Simulation summary

crystal; symmetry; method; N(E_F) [per eV per atom]
Rb3Tl2S4; C2/c; r2SCAN+rVV10; 0.38
CrFeP2; Pmc21; r2SCAN; 0.14
TiTaNi; Fmmm; r2SCAN; 1.00
Mg6AuAl2; P-62m; r2SCAN; 0.38
YTiRh2; P4/mmm; r2SCAN; 0.70
Ba2SrNb5O15; P4/mbm; r2SCAN; 0.11
TiV4Mn5; P4/mmm; r2SCAN; 0.47
Sc3Zr2In4; C2/m; r2SCAN; 0.55
Ba5Pd3; C2/m; r2SCAN; 0.62
Ba2Au2In; P4/mbm; r2SCAN; 0.67
NiPd6Au2; C2/m; r2SCAN; 0.70
Mg8Rh2In; C2/m; r2SCAN; 0.30